{"compound": "double perovskite Ba2HoSbO6", "system": "under biaxial strain of -3% in the (001) plane", "method": "DFT-r2SCAN", "remark": "not the ground state", "magnetization M [μ_B/atom]": 0.40}
{"compound": "AsCrF6", "space_group": "R-3, rhombohedral", "method": "r²SCAN50", "magnetization M [μ_B/atom]": 0.38}